DFT results

At the RPBE level, a ruthenium-on-nickel substitution in nickel monosilicide in Pnma (remark: not checked against measurements) shows a formation energy above that of the most favorable Ru site, at the Ni-rich extreme where the formation energy of a native defect falls to zero of 0.00 eV, a formation energy above that of the most favorable Ru site, at the Si-rich extreme where the formation energy of a native defect falls to zero of 0.00 eV and a defect formation energy relative to the lowest-energy Ru site, with chemical potentials halfway between their extremes of 0.00 eV.